Computed values

gaseous SeF5, name: selenium pentafluoride by ωB97M-V//ωB97X-D3(BJ) => fluorine 2p content of the orbital vacated by vertical electron removal 58 %, selenium 4s content of the orbital vacated by vertical electron removal 23 %, selenium 4p content of the orbital vacated by vertical electron removal 16 %, rms radius of the orbital vacated by ionization without geometry relaxation 1.6 Å